crystal, symmetry, case, functional, "shortest Na–P bond length, q = -2 [Å]", "Δr(Na) from the lattice site, q = -2 [Å]"
GaAl3P4, P-43m, "Na on Ga's site, an ordered alloy", DD-RSH-CAM, 2.58, 0.02